{"formula": "second transition state of Ga-O bond breaking during aqueous etching of Ga2O3 with HF (modeled by the Ga(OH)2(H2O)-OGa(OH)2(H2O) cluster)", "case": "3 further explicit waters, etchant at 1 mol/L, a path on which the metal first binds the new group; at this point: Ga-O breaks and H transfer", "xc": "B3LYP-D4/C-PCM", "Ga(central)–O(leaving) bond length [angstrom]": 2.923, "imag. freq. (abs. value) [1/cm]": 44}